the reaction BHCl* → BCl* + H* on Ru(0001)
functional: harmonic transition-state theory on r2SCAN+rVV10//rev-vdW-DF2
remark: the same calculation in rev-vdW-DF2 missed its lab check on barriers
300 °C reverse rate constant per site at unit coverages, log10(k/s⁻¹): 10.6

elementary step TiI₄* + H* → TiI₃* + HI* on N/Ti-terminated TiN(100)
functional: harmonic transition-state theory on rev-vdW-DF2
remark: this method missed its lab check on barriers; a lower path, on which other bonds change too, may exist; DFT didn't follow the whole path
300 °C reverse rate constant per site at unit coverages, log10(k/s⁻¹): 6.8

*SiH₂OC(CF₃)(CHC(CF₃)(O)) dissociation to *hfac + *SiH₂ on Rh(111), hfac: hexafluoroacetylacetonate
functional: harmonic transition-state theory on RPBE//rev-vdW-DF2
remark: a bond is so stretched that an adsorbate may be little more than its pieces; only an estimate, as no saddle converged; a reactant or product has no intact minimum
300 °C reverse rate constant per site at unit coverages, log10(k/s⁻¹): 2.7

reaction TiCpCl3* + H* → TiCl3* + CpH* on Al-terminated Al3Ti(110)
functional: harmonic transition-state theory on RPBE//rev-vdW-DF2
remark: the path may rise further; only an estimate, as no saddle converged
300 °C reverse rate constant per site at unit coverages, log10(k/s⁻¹): 10.5

WOI₂(ads) → WOI(ads) + I(ads) on Si-terminated tetragonal WSi₂(112)
functional: harmonic transition-state theory on optB88-vdW//rev-vdW-DF2
remark: the same calculation in rev-vdW-DF2 missed its lab check on barriers; no saddle, as the path falls straight to the products
300 °C reverse rate constant per site at unit coverages, log10(k/s⁻¹): 7.6

SiClI₂* -> SiI₂* + Cl* on PtSi(011) with Si termination, in the b < a < c setting
functional: harmonic transition-state theory on RPBE//rev-vdW-DF2
remark: an earlier saddle may be higher; further bonds break past the saddle
300 °C reverse rate constant per site at unit coverages, log10(k/s⁻¹): 9.3

reaction Cu(hfac)2* → Cu(hfac)* + hfac* on Al-terminated θ-CuAl2(001), hfac: hexafluoroacetylacetonate
functional: harmonic transition-state theory on r2SCAN+rVV10//rev-vdW-DF2
remark: the same calculation in rev-vdW-DF2 missed its lab check on barriers; the surface itself rearranges; it probably has a faster way to split
300 °C reverse rate constant per site at unit coverages, log10(k/s⁻¹): -0.3

elementary step N₂O* + * → N₂* + O* on Mo(110)
functional: harmonic transition-state theory on RPBE//rev-vdW-DF2
remark: it probably has a faster way to split; no saddle, as the path falls straight to the products; a reactant or product has no intact minimum
300 °C reverse rate constant per site at unit coverages, log10(k/s⁻¹): -14.4

reaction CO* → C* + O* on Al/Ni-terminated NiAl(110) precovered with 8.5 CO per nm², periodic surface cell of 0.94 square nanometres
functional: harmonic transition-state theory on rev-vdW-DF2
remark: this method missed its lab check on clean surfaces' barriers; the surface itself rearranges; the barrier may be too high, as the path starts above the reactants' lowest state; the saddle has no imaginary mode on a rigid slab; the saddle is mainly another motion than the bond's breaking
300 °C reverse rate constant per site at unit coverages, log10(k/s⁻¹): -3.4

the reaction HI* + O* → OH* + I* on Ni/Si-terminated NiSi(010) (axes b < a < c)
functional: harmonic transition-state theory on r2SCAN+rVV10//rev-vdW-DF2
remark: the same calculation in rev-vdW-DF2 missed its lab check on barriers
300 °C reverse rate constant per site at unit coverages, log10(k/s⁻¹): 1.0

SiIOCH₃* dissociation to CH₃O* + SiI* on TaSi₂(10-12)-Si
functional: harmonic transition-state theory on optB88-vdW//rev-vdW-DF2
remark: the same calculation in rev-vdW-DF2 missed its lab check on barriers
300 °C reverse rate constant per site at unit coverages, log10(k/s⁻¹): 8.1

the reaction SiFCH3* → CH3* + SiF* on Si-terminated tetragonal MoSi2(112)
functional: harmonic transition-state theory on RPBE//rev-vdW-DF2
remark: the surface itself rearranges
300 °C reverse rate constant per site at unit coverages, log10(k/s⁻¹): 0.5